Simulation summary

compound & symmetry & system & theory & r$_{min}$(Ge–P), charge state q = +1 [Å] & Ge displacement from the ideal lattice site, charge state +1 [Å] \\
\hline
zinc-blende aluminum phosphide & F$\bar{4}$3m & Ge substituting for Al & HSE06 & 2.35 & 0.02 \\